First-principles data

ordered Ga0.25Al0.75P (space group P-43m), substitutional Be on the Ga site, an ordered alloy, with the pure elements as reservoirs by rev-vdW-DF2 with HSE06 band edges (remark: not checked against measurements) => formation energy with the Fermi level at midgap 0.36 eV, equilibrium charge state for a mid-gap Fermi level -1 e